Calculated properties

Crystal & Symmetry & System & Theory & Remark & Result \\
\hline
Cd$_{3}$STe$_{2}$ & Imm2 & (100) slab, 11.1-Å-thick slab & HISS+SOC & - & theoretical band gap 2.34 eV \\
MgCo$_{5}$Ga$_{4}$ & P4/mmm & (110) slab, 6.1-Å-thick slab & PBEsol & - & density of states within about 0.2 eV of the Fermi level 1.149 states/eV per atom; spin polarisation near the Fermi level -54.23 %; largest spin moment on one atom 0.855 μB \\
Ba$_{4}$Mg$_{4}$Ag$_{4}$Al$_{3}$Ga & R3m & - & r2SCAN & - & volume 29.2 Å³/atom \\
Ti$_{5}$Pd & Cmmm & (100) slab, 8.7-Å-thick slab & r²SCAN+SOC & - & density of states within about 0.2 eV of the Fermi level 1.399 states/eV per atom \\
Ba2CdPoO6 & Fm-3m & N substituting for O, 1 in 24 & HSE06 & doubtful: it includes the strain energy of another functional's geometry & substitution energy 5.25 eV \\
Nb3Ru & Cmcm & (001) surface, 9.0 Å film & PBEsol & - & density of states within about 0.2 eV of the Fermi level 0.990 states/eV per atom \\
Ba$_{2}$SrNBi & P4/mmm & neutral lithium interstitial, relative to the pure elements, supercell of 30 atoms & PBEsol+D3(BJ) & doubtful: it includes the strain energy of another functional's geometry & defect formation energy 0.54 eV \\
K$_{3}$Cl$_{2}$I & P$\bar{3}$m1 & (11$\bar{2}$0) slab, 9.2-Å-thick slab & r²SCAN+D3(BJ) & - & surface energy 0.31 J/m2 \\
ordered CdS$_{0.5}$Se$_{0.5}$ & Pmmn & neutral selenium on the sulfur site, periodic cell with 32 atoms & HSE06 & - & mean outward shift of the defect site's first shell of neighbours 0.054 Å; largest shift of a host atom 0.060 Å \\
Y$_{5}$ZrSb$_{6}$ & C2/m & (010) slab, 12.8-Å-thick slab & PBEsol & - & density of states within about 0.2 eV of the Fermi level 0.340 states/eV per atom \\
Pd$_{2}$AuBi$_{4}$ & R$\bar{3}$m & (10$\bar{1}$1) slab, 7.8-Å-thick slab & r²SCAN+SOC & - & work function 4.16 eV \\
Sc$_{3}$AsS$_{2}$ & C2/m & - & r2SCAN & - & lattice constant a 6.501 Å; lattice constant b 11.23 Å; lattice constant c 3.754 Å; density 4.065 g/cm³; mean distance to the nearest neighbour 2.642 Å; mean distance from S to its 6 nearest neighbours 2.647 Å \\